First-principles data

O vacancy with 2 N in place of 2 O beside it near the interface of amorphous SiO2 on amorphous InGaZnO4, at a depth of 3.3 Å in amorphous InGaZnO4 from interface 1 | r²SCAN (remark: one site in one model; a metastable level in HSE06; the glass itself may hold the carrier; the same calculation in HSE06 missed its lab check) | +1/0 CTL referenced to the VBM of amorphous InGaZnO4: 0.51 eV
V_O + N near the interface of a-Al2O3 on a-InGaZnO4, at a depth of 0.2 Å in amorphous InGaZnO4 from interface 1 | r²SCAN (remark: one site in one model; one charge is only metastable; the glass itself may hold the carrier; the defect moves or rebonds away from this site; includes a wider rearrangement of the stack; its depth differs with its charge; the same calculation in HSE06 missed its lab check) | +5/+4 CTL referenced to the VBM of amorphous InGaZnO4: 2.16 eV
C_O defect near the interface between amorphous HfO2 and the amorphous InGaZnO4 beneath it, at a depth of 3.7 Å in amorphous InGaZnO4 from interface 2 | HISS (remark: one site in one model; the glass itself may hold the carrier; includes a wider rearrangement of the stack; an unsure charge correction; the same calculation in HSE06 missed its lab check) | +6/+4 CTL referenced to the VBM of amorphous InGaZnO4: 3.21 eV